First-principles data

Formula	Symmetry	Case	Method	Remark	Result
MoVHf₈	P2/m	1 + 1 superlattice	HSE06	doubtful: it includes the strain energy of another functional's geometry	formation energy 0.04 eV per atom
ordered Ba₀.₅Sr₀.₅Ag₂Al	Amm2	1 + 1 superlattice	PET-OMat-S (machine-learned potential)	-	elastic Debye temperature 156.7 K
Al₂AgCuO₄	R-3m	1 + 1 superlattice	SCAN+rVV10	doubtful: it includes the strain energy of another functional's geometry	formation energy -2.35 eV per atom
Li₂Ni₃Cu₃	R-3m	1 + 1 superlattice	LDA	doubtful: it includes the strain energy of another functional's geometry	formation energy 0.02 eV per atom
PtRuV₂	Pmmm	4 + 4 superlattice	SevenNet-l3i5 (machine-learned potential)	-	volume 14.0 Å³ per atom
cubic perovskite lanthanum aluminate	-	-	HSE06	doubtful	hole mass (harmonic mean over directions) 0.839 m_e
LaYNi2Au	Pmma	2 + 2 superlattice	PBEsol	-	formation energy -0.56 eV per atom
SbGaSe₂Te	R3m	-	r2SCAN+D3(BJ)	-	formation energy -0.30 eV per atom
MoCrCN	P-3m1	-	RPA@PBEsol	doubtful: it includes the strain energy of another functional's geometry	formation energy -0.22 eV per atom
YGaSi2	P4/mmm	-	PBEsol	-	elastic constant C33 124.6 GPa; elastic constant C44 52.92 GPa; highest zone-centre vibration of the computed cell 291.2 cm⁻¹; Poisson's ratio (Hill average) 0.288; longitudinal speed of sound in a polycrystal 5.374 km/s; transverse speed of sound in a polycrystal 2.933 km/s
Pt₄IrCoMn₂	P4/mmm	1 + 1 superlattice	PBEsol	-	longitudinal speed of sound in a polycrystal 4.846 km/s; transverse speed of sound in a polycrystal 2.663 km/s; elastic Debye temperature 369.3 K
InCuPd₃	C2/c	-	r2SCAN	-	mean distance from Cu to its 12 nearest neighbours 2.783 Å
GaAuS₂	I-42d	-	mTASK	-	electron effective mass 0.12 electron masses
SnCuNiCo	Pm	2 + 2 superlattice	PBEsol	-	formation energy -0.06 eV per atom
ordered Zr₂Te₀.₂₅Se₀.₅S₀.₂₅	Cm	1 + 1 superlattice	SevenNet-0 (machine-learned potential)	-	formation energy -0.81 eV per atom
Hf2Ti2In2AlGa	Pmm2	2 + 2 superlattice	PBEsol	-	formation energy -0.33 eV per atom